At the r2SCAN meta-GGA level, an ordered alloy with Sn on 1 of 16 Ge sites in Ge [Fd-3m] (neutral Ge15Sn cell of symmetry R3m, in tension along [111], other stresses relaxed) shows a shortest Ge-Ge distance (among the unstrained crystal's neighbours, at the highest stress) of 2.49 Å, a longest Ge-Ge distance (among the unstrained crystal's neighbours, at the highest stress) of 2.97 Å, a shortest Ge-Sn distance (among the unstrained crystal's neighbours, at the highest stress) of 2.66 Å and a longest Ge-Sn distance (among the unstrained crystal's neighbours, at the highest stress) of 2.89 Å.